DFT results

1. dangling bond of As3≡Ga• type near the In<sub>0.5</sub>Ga<sub>0.5</sub>As(110)/Al<sub>2</sub>O<sub>3</sub> interface, 1.2 Å into the In0.5Ga0.5As from interface 1, the upper (110) face of In0.5Ga0.5As against Al2O3, total charge 0, reaction: Ga• + H2 → Ga-H + H: LC-ωPBE (remark: one path at one site in one model; the released atom ends up bonded, not free; not checked against measurements) E<sub>a</sub> (forward) 1.17 eV
2. α-cristobalite SiO2(101) with 4.9 single silanols per nm², reaction O-SiH2(NEt2)* + H2O → O-SiH(NEt2)(OH)* + H2 (co-reactant's ligand exchange; following O-H* + SiH2(NEt2)2 → O-SiH2(NEt2)* + HNEt2; the grafted Si is bonded to one O of the surface), 1.63 nm² cell: transition-state theory on HSE06-D3(BJ)//r2SCAN+rVV10 with a ωB97M-V cluster correction (remark: r2SCAN+rVV10 missed its lab check on barriers; a higher saddle may lie on the way) log10 of the gas-surface reaction rate per available site (s⁻¹) at a reactant partial pressure of 1 Torr and 100 °C -12.6, log10 of the gas-surface reaction rate per available site (s⁻¹) at a reactant partial pressure of 1 Torr and 200 °C -9.8, log10 of the gas-surface reaction rate per available site (s⁻¹) at a reactant partial pressure of 1 Torr and 300 °C -7.9, log10 of the gas-surface reaction rate per available site (s⁻¹) at a reactant partial pressure of 1 Torr and 400 °C -6.6, base-10 logarithm of the forward reaction rate constant (s⁻¹) from the adsorbed complex at 100 °C -10.6, base-10 logarithm of the forward reaction rate constant (s⁻¹) from the adsorbed complex at 200 °C -5.9
3. clean Ge(111)-2×2 with adatoms, neutral Sb atom on Ge's site, 1.66 nm² cell: r2SCAN+rVV10 (remark: this method missed its lab check; its electronic state is in doubt) subsurface segregation energy from layer 6 to layer 2, negative if favored -0.66 eV
4. HCl-dosed m-HfO<sub>2</sub>(-111), initially clean, at an uptake of 5.3 HCl nm⁻², surface area of 1.31 nm² per cell: rev-vdW-DF2//r2SCAN+rVV10 (remark: a rebuilt layer, which a real surface needn't reach) surface-modification-induced change in vacuum level relative to the electrostatic potential at the slab center 0.73 eV
5. c-boron nitride, complex formed by boron-site silicon and boron-site magnesium, charge +1, spin 1/2, about Cs symmetry, nucleus: B with 4 N at 1.54 to 1.56 Å, 1.54 Å from the atom with the most spin: HSE (remark: in a test radical the isotropic part was over 25% off the all-electron value) isotropic ¹¹B hyperfine coupling constant -18.9 MHz, axial part b of the boron-11 hyperfine tensor (where A∥ = a + 2b) 1.67 MHz
6. the reaction CH3OH* → CH3* + OH* on Ru(10-15) precovered with 1.8 (EtCp) per nm², 1.69 nm² cell: rev-vdW-DF2 (remark: this method missed its lab check on clean surfaces' barriers; the clean surface was searched harder than the layer; only an estimate, as no saddle converged; the clean surface's cell may differ in width) ΔE<sub>a</sub>,app (covered − clean), with gas-phase reference states -0.42 eV
7. amorphous In-Ga-Zn oxide (In:Ga:Zn = 1:1:2), Zn atom (neighbours O at 1.87, 1.90 and 1.96 Å; nearest metal In at 2.80 Å; 2.21 Å from the defect) at an O vacancy with one H 3.1 Å away (charge 0; as H on metal; the missing O was bonded to 2 Ga and 1 Zn; the metals nearest to the vacant site are In at 1.9 Å, Zn at 2.2 Å, Ga at 2.7 Å, In at 3.0 Å and Ga at 3.1 Å): HSE06 on r2SCAN geometries (remark: a learned potential made the glass; it may ionize in a larger cell; this form is never the stable one in HSE06) spin-up minus spin-down s-electron count in the atomic PAW sphere 0.013 electrons, p-electron spin moment of the atom within its PAW sphere 0.018 electrons, d component of the site-projected spin magnetisation (PAW sphere) 0.012 electrons
8. GaN (space group P63mc), recoiling Ga atom, wurtzite structure, bonded to 4 N, 192-atom cell at 0 K, kicked about 3° off [000-1], 69° from pointing at a bonded neighbour, on a line that passes 0.2 Å from the N atom 3.2 Å ahead: r2SCAN molecular dynamics peak kinetic energy of any non-PKA atom (35.7 eV recoil) 7.0 eV, peak kinetic energy of any non-PKA atom (42.8 eV recoil) 9.2 eV, peak kinetic energy of any non-PKA atom (46.9 eV recoil) 10.3 eV, peak kinetic energy of any non-PKA atom (51.4 eV recoil) 12.4 eV